Crystal & Symmetry & Case & Functional & Remark & Result \\
\hline
LiH & Fm-3m, no. 225 & substitutional nickel impurity at the lithium site (Ni$_{\mathrm{Li}}$), 12.5% Ni & PBE0 & - & calculated widest gap near the Fermi level 0.843 eV; calculated gap between filled and empty levels 0.000 eV \\
ZnCuBe$_{4}$ & F-43m, no. 216 & neutral antisite copper on the zinc sublattice (Cu$_{\mathrm{Zn}}$), 48-atom cell & GGA-PBE & - & mean outward shift of the defect site's first shell of neighbours -0.021 Å; largest shift of a host atom 0.027 Å \\
ZrHfN$_{2}$O & Cm, no. 8 & - & HSE06@PBE & - & calculated widest gap near the Fermi level 3.062 eV; calculated gap between filled and empty levels 3.062 eV \\
AlGa$_{3}$Sc$_{2}$N$_{6}$ & P3m1, no. 156 & substitutional calcium impurity at the scandium site (Ca$_{\mathrm{Sc}}$) (site 1 of 2), 25% Ca & GGA-PBEsol & doubtful: the cells may differ in a second way, such as a distortion that only some of them made, so their differences needn't come from the stated change & mean distance from the doped site to its 6 nearest neighbours 2.405 Å; change in volume per atom 7.657 % \\
HfSnSe4 & C2/m & - & PBE+D3(BJ) & - & lattice constant a 13.64 Å; lattice constant b 3.756 Å; lattice constant c 6.673 Å; density 6.753 g/cm³; mean distance to the nearest neighbour 2.688 Å; β of the conventional cell 118.2 ° \\
Al$_{7}$Ni & P-6m2, no. 187 & (11-20) facet, 5.7 Å film & GGA-PBEsol & - & surface energy 1.23 J/m2 \\
Ge2N2O & Cmc21 & (010) surface, 11.7 Å film & GGA-PBE & - & electron affinity 4.88 eV \\
Ga$_{2}$InAl$_{5}$P$_{2}$As$_{6}$ & Pm, no. 6 & - & HSE06 & - & calculated band gap 1.95 eV \\